SrAu3Sn2 [#12], (100) facet, 8.3 Å thick layer by DFT-r2SCAN -> surface energy 0.5 J/m2
MnFe7 [#65], (100) facet, 6.9 Å thick layer by HSE12s (remark: doubtful: it includes the strain energy of another functional's geometry) -> surface energy 0.9 J/m2
Ca2SnTe3 [#164], (11-20) facet, 8.9 Å thick layer by DFT-HSE06 -> surface energy 0.4 J/m2
Zr4Zn2S [#12], (100) facet, 8.9 Å thick layer by HSEsol (remark: doubtful: it includes the strain energy of another functional's geometry) -> surface energy 2.0 J/m2
Mo2Al [#164], (10-11) facet, 6.6 Å thick layer by PET-MAD-S 1.6 (machine-learned potential) -> surface energy 2.9 J/m2
Ti2Se3 [#167], (11-20) facet, 12.5 Å thick layer by r²SCAN+D3(BJ)-ATM -> surface energy 0.9 J/m2
Sr2Ag2In [#15], (010) facet, 12.2 Å thick layer by DFT (LDA) -> surface energy 1.0 J/m2
V4C2PS [#187], (11-20) facet, 4.6 Å thick layer by DFT (LDA) (remark: doubtful: it includes the strain energy of another functional's geometry) -> surface energy 2.7 J/m2